Simulation summary

Calculations on monoclinic Th3Ru (No. 12) with r2SCAN, for the best-conducting or the mean polarisation yield an energy of the lowest plasmon for the best-conducting or the mean polarisation of 12.97 eV. Calculations on rhombohedral InSeCl (No. 160) with a calculation of effective masses (r2SCAN on HSE06+D3's structure, without spin-orbit coupling) yield a mean hole mass of 1.06 mₑ, a density-of-states mass of the electrons of 1.05 mₑ, an electron mass in the lightest direction of 0.44 mₑ, an electron mass in the heaviest direction of 0.65 mₑ, an electrons' distance to the next band at their edge of 2.98 eV and a density-of-states mass of the holes of 4.35 mₑ. With hybrid DFT (HSE06), we obtain for NaBCl4 (I-42m) a calculated least direct gap of 7.18 eV. With r2SCAN+rVV10, we obtain for rhombohedral YBiTe3 (No. 160) a hole mass in the heaviest direction of 0.65 mₑ, a density-of-states mass of the holes of 0.82 mₑ, a holes' distance to the next band at their edge of 0.27 eV and a holes' least distance to the next band, among the states near their edge of 0.20 eV.